Relaxed structures from a DFT study of a Si dangling bond (backed by three Si) near the interface of Al2O3 on Si(001)

They can include metastable forms and reference structures, such as a clean host or a free molecule. Learned potentials proposed many of the starting structures, and made any amorphous part.

A reaction's end (Al54H6NO93Si104, net moment 1 μB), relaxed in r2SCAN:
258
Lattice="10.8885 0 0 0 10.8885 0 0.0498 0.3116 31.9149" pbc="T T T"
O 4.042 7.088 0.085
Si 8.36 2.587 0.546
Si 0.194 5.313 0.529
Si 5.106 5.92 0.531
Si 6.014 10.438 0.496
Si 10.693 0.483 0.707
Si 2.525 3.23 0.675
Si 3.033 8.243 0.681
Si 7.741 8.801 0.835
Si 6.865 1.351 1.833
Si 1.371 6.97 1.797
Si 9.546 4.165 1.879
Si 6.784 6.956 1.89
Si 9.544 9.747 1.945
Si 1.426 1.586 1.96
Si 4.086 4.35 1.972
Si 4.29 9.687 1.967
Si 5.49 2.84 3.138
Si 2.839 0.176 3.215
Si 8.205 5.586 3.185
Si 0.046 8.31 3.193
Si 10.886 2.871 3.324
Si 2.694 5.67 3.305
Si 8.19 0.158 3.36
Si 5.51 8.293 3.378
Si 6.839 4.211 4.546
Si 4.144 1.545 4.606
Si 9.553 6.963 4.581
Si 1.423 9.689 4.552
Si 9.559 1.518 4.695
Si 1.371 4.261 4.653
Si 4.086 6.966 4.681
Si 6.865 9.658 4.716
Si 5.478 5.566 5.947
Si 0.062 0.135 5.965
Si 5.471 0.171 6.001
Si 2.761 2.88 5.97
Si 8.182 2.896 5.989
Si 0.011 5.624 5.989
Si 2.74 8.348 5.989
Si 8.233 8.288 6.017
Si 1.403 1.506 7.333
Si 4.123 4.231 7.325
Si 9.551 4.249 7.347
Si 6.837 6.924 7.335
Si 1.389 6.976 7.347
Si 9.598 9.674 7.341
Si 6.841 1.524 7.36
Si 4.102 9.692 7.351
Si 2.745 0.147 8.713
Si 8.229 0.149 8.692
Si 0.021 2.861 8.689
Si 5.467 2.888 8.701
Si 2.77 5.597 8.681
Si 8.199 5.594 8.716
Si 0.044 8.33 8.716
Si 5.473 8.306 8.686
Si 4.112 1.514 10.042
Si 1.394 4.232 10.031
Si 6.859 9.667 10.039
Si 9.563 1.505 10.095
Si 6.841 4.23 10.073
Si 4.127 6.941 10.071
Si 9.557 6.984 10.057
Si 1.386 9.68 10.1
Si 5.513 0.177 11.364
Si 2.735 2.85 11.387
Si 8.169 2.855 11.443
Si 0.035 5.613 11.371
Si 5.527 5.611 11.443
Si 2.752 8.293 11.422
Si 8.201 8.32 11.441
Si 0.019 0.139 11.48
Si 4.153 4.175 12.695
Si 9.532 4.289 12.712
Si 4.175 9.685 12.673
Si 1.396 1.518 12.811
Si 6.824 1.478 12.838
Si 1.372 6.931 12.784
Si 6.895 6.963 12.857
Si 9.511 9.678 12.856
Si 2.814 5.517 14.009
Si 10.835 2.939 14.062
Si 5.517 8.417 14.103
Si 2.846 10.985 14.063
Si 5.441 2.856 14.167
Si 8.264 5.567 14.233
Si 10.866 8.27 14.172
Si 8.143 0.142 14.282
Si 4.138 6.969 15.264
Si 1.436 4.189 15.369
Si 1.425 9.668 15.374
Si 9.492 1.654 15.528
Si 6.816 4.19 15.54
Si 4.094 1.464 15.56
Si 9.588 6.935 15.695
Si 6.757 9.672 15.721
Si 0.457 0.604 16.419
Si 2.157 2.281 16.569
Si 5.674 5.898 16.648
Si 2.661 8.133 16.621
Si 0.512 5.8 16.764
Si 7.945 2.723 17.042
Si 7.96 8.089 17.034
Si 5.584 0.419 17.092
O 1.567 7.01 17.188
O 6.838 6.892 17.314
O 6.956 1.376 17.515
H 4.873 5.36 17.766
O 3.588 8.723 17.796
H 0.154 0.324 17.853
O 2.202 2.351 18.237
O 0.426 5.028 18.213
O 8.503 8.746 18.407
O 8.274 3.338 18.479
O 5.192 0.362 18.738
Al 1.083 3.62 19.239
Al 1.613 0.847 19.273
O 1.509 10.021 19.286
Al 7.02 0.883 19.401
Al 3.732 8.272 19.451
O 8.783 0.607 19.602
O 2.527 4.672 19.569
O 5.434 7.623 19.591
O 0.349 2.052 19.682
Al 1.178 6.044 19.734
O 5.452 4.684 19.825
O 7.931 5.615 19.848
Al 8.649 9.638 19.932
Al 6.269 6.163 19.999
O 2.259 7.47 20.011
Al 7.614 3.778 20.135
O 10.702 7.199 20.084
O 6.58 2.283 20.324
O 6.909 10.17 20.341
Al 4.438 0.199 20.416
Al 0.865 8.773 20.351
O 2.894 1.043 20.505
Al 9.833 1.606 20.619
Al 3.924 4.421 20.558
O 0.323 4.67 20.588
Al 9.129 6.633 20.683
O 4.285 9.393 20.713
O 10.177 9.621 20.806
Al 6.026 8.704 20.973
O 8.087 8.106 21.078
O 9.072 3.138 21.157
O 4.142 3.033 21.624
O 6.113 6.615 21.764
O 5.215 0.728 21.935
O 10.618 0.932 22.039
O 3.417 5.49 21.991
Al 2.833 1.89 22.058
Al 5.854 2.494 22.063
O 6.934 4.05 22.053
Al 10.437 4.439 22.134
O 1.388 9.206 22.112
O 9.092 5.694 22.217
O 1.543 3.093 22.393
Al 10.657 10.038 22.51
Al 4.663 6.462 22.736
O 6.222 9.129 22.744
O 7.371 1.663 22.911
Al 8.227 8.444 22.867
Al 6.671 10.924 22.897
Al 8.334 3.112 22.963
Al 2.183 4.637 22.963
O 0.726 5.595 23.063
Al 7.234 5.57 23.073
O 10.009 8.304 23.182
O 8.358 10.213 23.239
O 2.193 0.868 23.332
O 3.995 7.956 23.267
O 10.078 3.172 23.44
Al 2.442 8.765 23.404
Al 0.441 1.815 23.497
Al 10.924 6.992 23.943
O 7.67 7.142 23.925
O 5.301 2.731 23.968
O 5.501 5.573 23.978
O 10.755 10.817 24.243
O 7.971 4.353 24.3
Al 4.999 9.169 24.278
O 3.002 4.138 24.425
O 5.741 10.822 24.501
O 1.481 7.838 24.574
Al 4.763 4.209 24.701
O 3.212 9.732 24.752
Al 9.137 10.48 24.822
Al 2.156 0.448 25.085
Al 5.084 1.421 25.087
O 1.05 2.062 25.289
O 10.271 6.182 25.37
Al 8.899 5.067 25.576
Al 7.41 7.663 25.592
O 3.455 1.575 25.697
O 5.74 8.288 25.656
O 8.533 9.042 25.688
Al 2.327 3.166 25.846
O 8.553 0.605 26.172
Al 2.048 8.466 26.175
O 7.733 6.107 26.418
O 1.445 10.238 26.426
O 4.504 4.34 26.482
O 5.874 2.013 26.569
O 1.861 4.918 26.557
O 3.497 7.434 26.749
O 9.892 4.242 26.814
Al 0.304 5.767 26.924
Al 3.41 5.701 27.059
Al 7.363 1.382 27.168
O 0.855 7.551 27.203
Al 8.218 9.763 27.334
Al 5.193 8.103 27.414
O 2.746 2.888 27.733
Al 4.727 2.862 27.682
Al 0.403 10.882 27.713
O 7.281 8.302 27.763
O 9.936 9.734 27.905
Al 9.684 2.984 27.981
Al 7.627 6.577 28.135
O 7.971 2.667 28.157
O 5.669 6.532 28.243
O 7.058 10.898 28.206
O 10.608 1.523 28.33
Al 10.645 8.154 28.444
O 4.687 9.428 28.358
O 9.47 6.875 28.489
O 0.549 5.25 28.696
O 4.426 1.347 28.792
O 3.335 5.28 28.845
Al 2.692 1.527 28.945
Al 1.925 4.193 28.876
O 1.777 10.922 28.923
O 5.611 3.777 28.954
Al 5.456 10.752 29.106
O 7.972 5.243 29.285
Al 5.018 5.402 29.417
Al 7.295 3.647 29.523
Al 9.836 5.399 29.596
O 9.915 3.533 29.663
O 1.638 2.687 29.878
O 0.334 8.677 29.957
Al 10.842 2.088 30.194
H 7.784 8.502 30.337
Al 1.354 9.956 30.382
H 9.328 8.96 30.75
O 5.79 10.836 30.814
O 0.402 0.455 31.047
O 5.569 5.586 31.024
O 7.542 3.169 31.138
N 8.482 8.473 31.082
O 10.218 6.059 31.168
H 8.821 7.503 31.191
O 2.631 9.538 31.398
H 3.39 2.935 31.499
O 9.782 2.006 31.845
O 1.447 4.579 31.905

A reaction's end (Al54H6NO93Si104, net moment 1 μB), relaxed in r2SCAN:
258
Lattice="10.8885 0 0 0 10.8885 0 0.0498 0.3116 31.9149" pbc="T T T"
O 1.436 4.233 0.036
H 6.143 8.699 0.026
O 4 7.044 0.128
Si 8.36 2.578 0.543
Si 0.222 5.286 0.526
Si 5.093 5.887 0.542
Si 5.918 10.483 0.488
Si 7.683 8.701 0.577
Si 10.673 0.429 0.683
Si 2.545 3.175 0.701
Si 3.013 8.224 0.702
Si 6.854 1.352 1.844
Si 6.801 6.927 1.844
Si 1.353 6.956 1.812
Si 9.552 4.158 1.877
Si 9.457 9.69 1.873
Si 1.409 1.54 1.958
Si 4.083 4.324 1.99
Si 4.264 9.669 1.986
Si 2.821 0.152 3.238
Si 5.505 2.844 3.164
Si 8.199 5.575 3.183
Si 0.009 8.32 3.173
Si 8.187 0.134 3.34
Si 10.883 2.851 3.323
Si 2.691 5.657 3.309
Si 5.537 8.269 3.34
Si 4.145 1.532 4.6
Si 1.37 4.244 4.643
Si 6.845 4.212 4.562
Si 9.549 6.955 4.568
Si 1.402 9.667 4.556
Si 9.55 1.495 4.679
Si 4.098 6.962 4.66
Si 6.863 9.637 4.694
Si 5.479 5.567 5.949
Si 0.057 0.124 5.964
Si 5.477 0.15 5.987
Si 2.759 2.872 5.966
Si 8.183 2.881 5.987
Si 0.012 5.61 5.976
Si 2.741 8.333 5.979
Si 8.229 8.281 6.009
Si 1.401 1.497 7.331
Si 4.122 4.227 7.322
Si 9.549 4.241 7.343
Si 6.834 6.923 7.339
Si 1.391 6.962 7.341
Si 4.102 9.679 7.346
Si 9.593 9.664 7.339
Si 6.838 1.511 7.356
Si 2.744 0.138 8.709
Si 8.225 0.139 8.693
Si 0.024 2.859 8.688
Si 5.467 2.88 8.695
Si 2.768 5.588 8.682
Si 8.197 5.586 8.714
Si 0.045 8.321 8.709
Si 5.473 8.304 8.691
Si 4.11 1.508 10.036
Si 1.394 4.227 10.032
Si 6.857 9.663 10.043
Si 9.562 1.501 10.088
Si 6.838 4.223 10.069
Si 4.126 6.935 10.069
Si 9.557 6.977 10.052
Si 1.385 9.671 10.093
Si 5.511 0.174 11.367
Si 2.735 2.844 11.387
Si 8.168 2.851 11.442
Si 0.034 5.609 11.372
Si 5.526 5.605 11.443
Si 2.751 8.288 11.423
Si 8.202 8.314 11.441
Si 0.019 0.134 11.476
Si 4.151 4.171 12.696
Si 9.53 4.285 12.712
Si 4.173 9.682 12.675
Si 1.394 1.514 12.811
Si 6.821 1.476 12.841
Si 1.37 6.928 12.786
Si 6.894 6.959 12.857
Si 9.511 9.675 12.856
Si 2.812 5.513 14.011
Si 10.833 2.935 14.061
Si 5.517 8.416 14.105
Si 2.843 10.984 14.064
Si 5.438 2.854 14.17
Si 8.262 5.564 14.234
Si 10.866 8.269 14.173
Si 8.14 0.14 14.282
Si 4.137 6.968 15.263
Si 1.432 4.186 15.369
Si 1.423 9.669 15.375
Si 9.488 1.653 15.527
Si 6.813 4.188 15.541
Si 4.09 1.464 15.563
Si 9.585 6.935 15.694
Si 6.754 9.673 15.724
Si 0.449 0.602 16.422
Si 2.151 2.279 16.575
Si 5.671 5.897 16.649
Si 2.66 8.134 16.621
Si 0.508 5.8 16.763
Si 7.942 2.723 17.046
Si 7.958 8.09 17.037
Si 5.58 0.422 17.1
O 1.563 7.011 17.174
O 6.837 6.892 17.302
O 6.953 1.377 17.516
H 4.87 5.357 17.764
O 3.59 8.72 17.794
H 0.136 0.314 17.851
O 2.198 2.352 18.239
O 0.421 5.03 18.209
O 8.504 8.747 18.405
O 8.275 3.347 18.476
O 5.183 0.367 18.74
Al 1.068 3.625 19.247
Al 1.611 0.851 19.285
O 1.504 10.025 19.277
Al 7.016 0.884 19.412
Al 3.736 8.27 19.453
O 8.779 0.61 19.603
O 2.512 4.674 19.576
O 5.439 7.627 19.587
O 0.341 2.053 19.678
Al 1.17 6.049 19.744
O 5.436 4.697 19.82
O 7.928 5.62 19.854
Al 8.645 9.637 19.937
Al 6.266 6.166 20.013
O 2.255 7.474 20.003
Al 7.621 3.783 20.143
O 10.697 7.206 20.088
O 6.578 2.293 20.319
O 6.904 10.166 20.33
Al 4.433 0.199 20.425
Al 0.863 8.781 20.353
O 2.889 1.045 20.513
Al 9.829 1.605 20.626
Al 3.915 4.428 20.562
O 0.299 4.678 20.582
Al 9.127 6.637 20.698
O 4.283 9.391 20.714
O 10.175 9.629 20.804
Al 6.027 8.703 20.981
O 8.086 8.111 21.088
O 9.07 3.139 21.158
O 4.138 3.037 21.619
O 6.108 6.63 21.77
O 5.223 0.731 21.931
O 10.62 0.934 22.039
O 6.931 4.061 22.049
O 3.414 5.499 21.99
Al 2.821 1.905 22.061
Al 5.851 2.501 22.064
Al 10.44 4.44 22.143
O 1.386 9.214 22.11
O 9.089 5.695 22.227
O 1.531 3.11 22.378
Al 10.65 10.039 22.515
Al 4.657 6.469 22.742
O 6.224 9.137 22.747
O 7.37 1.67 22.905
Al 8.218 8.449 22.887
Al 6.673 10.931 22.907
Al 8.33 3.119 22.967
Al 2.18 4.646 22.964
O 0.725 5.605 23.058
Al 7.23 5.577 23.09
O 10.005 8.306 23.181
O 8.361 10.222 23.246
O 2.189 0.887 23.335
O 3.993 7.964 23.269
O 10.075 3.172 23.442
Al 2.44 8.775 23.406
Al 0.433 1.811 23.507
Al 10.917 6.995 23.948
O 7.66 7.151 23.949
O 5.298 2.736 23.959
O 5.495 5.574 23.977
O 10.755 10.823 24.242
O 7.959 4.351 24.302
Al 4.994 9.178 24.286
O 3.002 4.13 24.413
O 5.744 10.831 24.505
O 1.478 7.846 24.572
Al 4.759 4.21 24.702
O 3.216 9.755 24.734
Al 9.139 10.493 24.836
Al 2.163 0.456 25.089
Al 5.087 1.431 25.086
O 1.051 2.065 25.29
O 10.256 6.171 25.361
Al 8.883 5.062 25.585
Al 7.404 7.677 25.633
O 3.46 1.587 25.704
O 5.723 8.298 25.665
O 8.535 9.06 25.699
Al 2.317 3.18 25.847
O 8.575 0.632 26.176
Al 2.029 8.455 26.186
O 7.72 6.096 26.428
O 1.451 10.234 26.428
O 4.49 4.349 26.48
O 1.854 4.936 26.52
O 5.89 2.038 26.552
O 9.88 4.227 26.808
O 3.488 7.449 26.768
Al 0.29 5.754 26.915
Al 3.389 5.711 27.06
Al 7.367 1.386 27.163
O 0.833 7.532 27.181
Al 5.198 8.112 27.439
Al 8.227 9.758 27.368
O 2.717 2.904 27.73
Al 4.724 2.868 27.664
O 7.273 8.285 27.717
Al 0.409 10.87 27.723
O 9.948 9.722 27.921
Al 9.684 2.98 27.991
O 7.972 2.655 28.174
Al 7.626 6.569 28.151
O 7.046 10.899 28.191
O 10.623 1.52 28.332
O 5.668 6.534 28.262
O 4.712 9.414 28.431
O 9.466 6.863 28.487
Al 10.649 8.136 28.45
O 4.417 1.352 28.737
O 0.536 5.222 28.678
O 3.321 5.279 28.843
Al 2.69 1.533 28.93
O 5.604 3.773 28.947
Al 1.917 4.187 28.896
O 1.79 10.924 28.925
Al 5.463 10.782 29.122
O 7.972 5.225 29.288
Al 5.006 5.395 29.416
Al 7.286 3.637 29.526
Al 9.828 5.401 29.609
O 9.919 3.514 29.68
O 1.65 2.678 29.899
O 0.48 8.594 29.909
Al 10.849 2.067 30.186
H 7.829 8.481 30.186
Al 1.382 9.933 30.369
H 9.377 8.626 30.813
O 5.709 11.065 30.833
N 8.4 8.889 30.912
O 0.399 0.426 31.039
O 5.524 5.544 31.035
O 7.539 3.174 31.149
O 10.296 6.019 31.159
H 3.416 2.867 31.538
O 2.624 9.562 31.454
O 9.777 1.981 31.876

A reaction's end (Al54H6NO93Si104, net moment 1 μB), relaxed in HSE06:
258
Lattice="10.8885 0 0 0 10.8885 0 0.0498 0.3116 31.9149" pbc="T T T"
O 1.366 4.249 0.053
O 4.022 7.086 0.113
Si 5.091 5.922 0.544
Si 6.009 10.43 0.519
Si 8.357 2.589 0.561
Si 0.174 5.305 0.56
Si 10.688 0.508 0.72
Si 2.502 3.221 0.717
Si 3.012 8.235 0.706
Si 7.739 8.797 0.875
Si 6.863 1.347 1.847
Si 1.358 6.961 1.825
Si 9.527 4.166 1.91
Si 6.765 6.954 1.917
Si 1.41 1.587 2.007
Si 4.08 4.349 1.987
Si 4.278 9.682 1.982
Si 9.543 9.76 1.969
Si 5.486 2.838 3.15
Si 2.836 0.173 3.237
Si 8.189 5.59 3.209
Si 0.041 8.313 3.212
Si 2.691 5.668 3.324
Si 8.189 0.168 3.379
Si 10.869 2.876 3.354
Si 5.499 8.295 3.396
Si 4.142 1.547 4.62
Si 6.829 4.21 4.563
Si 9.545 6.967 4.594
Si 1.421 9.688 4.571
Si 9.549 1.523 4.723
Si 1.366 4.264 4.67
Si 4.079 6.967 4.699
Si 6.861 9.662 4.726
Si 0.06 0.139 5.976
Si 5.469 0.177 6.009
Si 2.76 2.882 5.979
Si 8.175 2.901 6.006
Si 5.473 5.568 5.957
Si 10.894 5.632 5.998
Si 2.737 8.35 6.004
Si 8.23 8.293 6.026
Si 1.403 1.509 7.341
Si 4.12 4.234 7.334
Si 6.834 6.927 7.341
Si 9.597 9.678 7.348
Si 6.837 1.528 7.372
Si 9.549 4.256 7.355
Si 1.386 6.98 7.358
Si 4.103 9.696 7.359
Si 2.747 0.153 8.716
Si 8.231 0.156 8.695
Si 0.022 2.866 8.69
Si 5.464 2.892 8.706
Si 2.77 5.602 8.685
Si 8.199 5.602 8.72
Si 0.043 8.336 8.721
Si 5.474 8.311 8.688
Si 4.112 1.518 10.045
Si 1.397 4.236 10.031
Si 6.863 9.671 10.039
Si 9.566 1.512 10.095
Si 6.841 4.236 10.072
Si 4.129 6.947 10.071
Si 9.558 6.99 10.059
Si 1.388 9.686 10.1
Si 5.519 0.183 11.36
Si 2.737 2.856 11.388
Si 8.172 2.863 11.438
Si 0.041 5.62 11.366
Si 5.53 5.62 11.441
Si 2.756 8.3 11.419
Si 8.204 8.327 11.439
Si 0.024 0.147 11.479
Si 4.157 4.183 12.69
Si 9.538 4.296 12.703
Si 4.182 9.691 12.668
Si 1.4 1.525 12.813
Si 6.828 1.488 12.832
Si 1.378 6.938 12.778
Si 9.517 9.686 12.85
Si 6.899 6.969 12.853
Si 2.819 5.525 14.004
Si 10.837 2.947 14.055
Si 5.523 8.424 14.098
Si 2.857 10.995 14.056
Si 5.448 2.869 14.159
Si 8.275 5.576 14.222
Si 10.874 8.278 14.161
Si 8.149 0.152 14.269
Si 4.151 6.97 15.26
Si 1.437 4.197 15.357
Si 1.442 9.67 15.357
Si 9.498 1.659 15.516
Si 6.832 4.199 15.528
Si 4.103 1.478 15.551
Si 9.597 6.944 15.683
Si 6.769 9.684 15.705
Si 0.473 0.611 16.391
Si 2.158 2.29 16.552
Si 5.697 5.907 16.64
Si 2.67 8.133 16.612
Si 0.518 5.806 16.757
Si 7.955 2.728 17.033
Si 7.973 8.105 17.02
Si 5.601 0.433 17.076
O 1.569 7.018 17.16
O 6.849 6.916 17.29
O 6.971 1.381 17.502
H 0.173 0.33 17.827
H 4.92 5.359 17.768
O 3.581 8.713 17.8
O 2.178 2.358 18.219
O 0.44 5.042 18.211
O 8.511 8.759 18.392
O 8.277 3.337 18.471
O 5.208 0.374 18.719
Al 1.077 3.622 19.237
Al 1.609 0.852 19.268
O 1.485 10.03 19.299
Al 7.028 0.89 19.39
Al 3.72 8.268 19.453
O 8.785 0.604 19.603
O 2.512 4.667 19.596
O 5.417 7.605 19.623
O 0.35 2.052 19.688
Al 1.164 6.04 19.742
O 5.424 4.686 19.836
O 7.917 5.605 19.856
Al 8.646 9.636 19.925
Al 6.257 6.149 20.036
O 2.243 7.471 20.009
Al 7.625 3.769 20.132
O 10.69 7.194 20.092
O 6.581 2.285 20.316
O 6.91 10.172 20.324
Al 4.449 0.214 20.393
Al 0.852 8.771 20.354
O 2.903 1.055 20.485
Al 9.835 1.599 20.621
Al 3.909 4.417 20.58
O 0.303 4.665 20.583
Al 9.117 6.627 20.686
O 4.284 9.411 20.685
O 10.162 9.611 20.815
Al 6.017 8.724 20.958
O 8.072 8.099 21.073
O 9.068 3.128 21.155
O 4.139 3.027 21.637
O 6.119 6.585 21.792
O 5.219 0.729 21.92
O 10.612 0.922 22.039
O 3.414 5.481 22.017
Al 2.83 1.879 22.052
Al 5.856 2.491 22.059
O 6.934 4.04 22.058
Al 10.43 4.437 22.133
O 1.373 9.19 22.119
O 9.087 5.69 22.218
O 1.55 3.086 22.403
Al 10.648 10.029 22.515
O 6.209 9.127 22.73
Al 4.664 6.453 22.753
O 7.364 1.659 22.911
Al 8.215 8.435 22.864
Al 6.661 10.921 22.892
Al 8.33 3.107 22.957
Al 2.176 4.628 22.979
O 0.72 5.587 23.064
Al 7.23 5.562 23.079
O 9.997 8.296 23.19
O 8.342 10.203 23.239
O 2.18 0.853 23.317
O 3.989 7.953 23.262
O 10.077 3.163 23.427
Al 2.43 8.749 23.406
Al 0.441 1.807 23.488
Al 10.915 6.984 23.943
O 7.66 7.139 23.93
O 5.297 2.729 23.976
O 5.495 5.564 23.996
O 10.741 10.81 24.243
O 7.98 4.35 24.299
Al 4.988 9.164 24.271
O 2.988 4.151 24.456
O 5.724 10.816 24.487
O 1.474 7.824 24.578
Al 4.757 4.2 24.709
O 3.196 9.719 24.746
Al 9.125 10.467 24.819
Al 2.143 0.432 25.071
Al 5.083 1.414 25.084
O 1.052 2.048 25.281
O 10.285 6.164 25.376
Al 8.902 5.063 25.578
Al 7.401 7.662 25.599
O 3.449 1.554 25.668
O 5.728 8.288 25.651
O 8.532 9.031 25.683
Al 2.343 3.127 25.845
O 8.525 0.579 26.175
Al 2.04 8.458 26.177
O 7.741 6.105 26.416
O 1.446 10.233 26.434
O 4.517 4.333 26.488
O 5.863 1.99 26.579
O 1.864 4.875 26.642
O 9.885 4.237 26.821
O 3.491 7.426 26.751
Al 0.296 5.765 26.94
Al 3.436 5.695 27.068
Al 7.354 1.367 27.183
O 0.847 7.547 27.21
Al 8.215 9.762 27.323
Al 5.199 8.103 27.416
O 2.783 2.853 27.712
Al 4.739 2.856 27.699
O 7.271 8.293 27.734
Al 0.405 10.881 27.723
O 9.933 9.736 27.889
Al 9.675 2.984 27.99
Al 7.627 6.574 28.131
O 7.966 2.656 28.163
O 5.668 6.526 28.242
O 7.061 10.885 28.222
O 10.607 1.526 28.331
Al 10.635 8.162 28.446
O 4.701 9.418 28.375
O 9.457 6.888 28.511
O 0.531 5.262 28.708
O 4.436 1.341 28.822
Al 1.92 4.201 28.774
O 3.346 5.266 28.84
O 1.777 10.933 28.936
Al 2.701 1.532 28.955
O 5.622 3.774 28.967
Al 5.462 10.741 29.129
O 7.973 5.24 29.282
Al 5.022 5.398 29.425
Al 7.307 3.645 29.534
Al 9.832 5.405 29.611
O 9.904 3.533 29.667
O 1.64 2.719 29.834
O 0.309 8.717 29.951
Al 10.859 2.108 30.192
H 7.785 8.475 30.399
Al 1.345 9.973 30.396
H 9.322 8.958 30.79
O 5.799 10.818 30.836
O 5.555 5.604 31.032
O 0.42 0.488 31.068
N 8.487 8.464 31.136
O 7.544 3.184 31.155
O 10.209 6.05 31.191
H 8.838 7.501 31.251
O 2.594 9.525 31.429
H 3.333 2.902 31.534
O 9.783 2.021 31.86
